Calculated properties

Formula	Symmetry	Functional	Result
Nb-Ru-Pt compound Nb2Ru3Pt3	Pmmm	DFT (r2SCAN)	elastic constant (C44) 211 GPa; elastic constant (C55) 214 GPa; elastic constant (C66) 204 GPa
Mg-Ta-Ru compound MgTa2Ru3	P4/mmm	DFT (r2SCAN)	elastic constant (C11) 394 GPa; elastic constant (C12) 138 GPa; elastic constant (C13) 93.0 GPa; elastic constant (C33) 311 GPa; elastic constant (C44) 96.7 GPa; elastic constant (C66) 119 GPa